DFT results

1. ordered Ga0.75Al0.25P [P-43m, #215], Ni at the Al position, alloy with an ordered atomic arrangement: HSE06 (remark: this method missed its lab check) max. stable charge state q 0.00 e, lowest value of q among the stable charge states -2 e